Calculated properties

r2SCAN+SOC predicts that LuCuGe (P63/mmc) has a heat of formation of -0.70 eV/atom.

PET-MAD-S 1.6+D3(BJ) (machine-learned potential) predicts that Cs2SrGe2Se2S2 (C2/m) has a heat of formation of -1.23 eV/atom.

rev-vdW-DF2 predicts that Sn$_3$SSe$_2$Te$_3$ (P3m1) has a heat of formation of -0.18 eV/atom.

PBEsol gives ZrV$_5$O$_3$ (P31m) a heat of formation of -1.27 eV/atom.

LDA gives CuGaTeSe (Cc) a heat of formation of -0.32 eV/atom.

HSE06 predicts that Ba$_2$PbSrO$_4$ (Cmmm) has a heat of formation of -2.15 eV/atom.

MACE-MPA-0 (machine-learned potential) gives Cu$_3$O (P$\bar{3}$1m) a heat of formation of -0.24 eV/atom.

PET-MAD-S 1.6 (machine-learned potential) predicts that HfTa$_2$Mo (P4/mmm) has a heat of formation of -0.10 eV/atom.

PET-OMAD-S (machine-learned potential) gives ZrNbV$_2$Ge$_2$ (P4mm) a heat of formation of -0.62 eV/atom.

r2SCAN+D3(BJ)-ATM predicts that Lu$_2$AlGaW$_2$O$_{12}$ (P$\bar{3}$) (remark: doubtful: it includes the strain energy of another functional's geometry) has a heat of formation of -2.79 eV/atom.

RPA@r2SCAN gives half-Heusler ZrIrSb a heat of formation of -1.04 eV/atom.

r2SCAN+SOC predicts that MgCuAgSiSe$_4$ (I$\bar{4}$) has a heat of formation of -0.62 eV/atom.

r2SCAN+rVV10 predicts that TaRuSi (Cmcm) has a heat of formation of -0.57 eV/atom.

PBEsol gives Ga$_4$NP$_2$Bi (R3m) a heat of formation of -0.04 eV/atom.

SCAN+rVV10 gives HfZr$_2$Se$_6$ (P$\bar{3}$1m) a heat of formation of -1.51 eV/atom.

LDA predicts that PdPtNi$_2$Ge$_2$ (P4mm) (remark: doubtful: it includes the strain energy of another functional's geometry) has a heat of formation of -0.46 eV/atom.